Simulation summary

We ran MS-B86bl on the (010) Ag3BiTe4 surface (Pmn21) (15.5 Å thick layer) and found that its calculated band gap is 0.00 eV.